Computed values

Ca₂Pd₃ (Immm, no. 71) by r²SCAN -> Ca 3d partial density of states at the Fermi level per eV per Ca atom 0.20, Pd 4d partial density of states at the Fermi level per eV per Pd atom 0.17
K₂AcUSe₄ (P2/m, no. 10) by r2SCAN+rVV10 -> electron effective mass m* 0.44 m₀
MnPd₆Cu (P4/mmm, no. 123) by r²SCAN -> Bader partial charge averaged over Mn sites 0.99 e, Bader partial charge averaged over Pd sites -0.22 e, Bader partial charge averaged over Cu sites 0.31 e
ordered LaAu₂In₀.₅Al₁.₅ (P4̄m2, no. 115) by r²SCAN -> V/N 21.6 Å³/atom
TlCuTcF6 (P312) by r²SCAN -> energy separation between the spin-up and spin-down valence band maxima 0.22 eV, width of the fully spin-polarized energy window above the CBM 0.97 eV
Pb₆Bi₂Se₂S₇ (R3̄m, no. 166) by r2SCAN+rVV10 -> E_above_hull 4 meV/atom, cohesive energy per atom 3.58 eV atom⁻¹, crystal density 7.46 g cm⁻³, formation energy with SOC -0.489 eV atom⁻¹
LaScPd (P4/nmm, no. 129) by r²SCAN -> bandwidth of hyperbolic dispersion 0.00 eV, absorptive part ε_2 of the interband dielectric function averaged from 800 to 2500 nm 24
La₅Pt₂ (C2/c, no. 15) by r²SCAN -> net magnetization 0.026 T, spin polarization P at the Fermi energy 10 %
Rb₄GaBr₇ (C2, no. 5) by r2SCAN+rVV10 -> electron effective mass in a direction tilted 4 degrees from the a axis 0.83 m₀, electron effective mass along a direction 4° from the reciprocal axis c* 1.7 m₀, electron effective mass along b 1.8 m₀
La5FeRe3O16 (P-1) by r2SCAN+U -> minimum Re–O interatomic distance 1.90 Å, minimum Fe–O interatomic distance 2.05 Å, minimum La–O interatomic distance 2.40 Å
LaScIn2 (P4/mmm) by r²SCAN (remark: metallic, and in good metals electrons carry most of the heat) -> Pugh ratio (K/G) 2.41, longitudinal speed of sound 3.74 km s⁻¹, transverse speed of sound 1.93 km s⁻¹, mean sound velocity v_m 2.16 km s⁻¹, θ_D 216 K, κ_ph,min 0.48 W/mK
Sc₆Ir₅Cu (Cmmm, no. 65) by r²SCAN -> 3d-projected electron count per Sc site in the occupied bands 1.9, normalized first moment of the occupied Sc 3d projected density of states about E_F -2.88 eV, 5d-projected electron count per Ir site in the occupied bands 8.1, normalized first moment of the occupied Ir 5d projected density of states about E_F -3.10 eV, 3d-projected electron count per Cu site in the occupied bands 9.7, normalized first moment of the occupied Cu 3d projected density of states about E_F -3.35 eV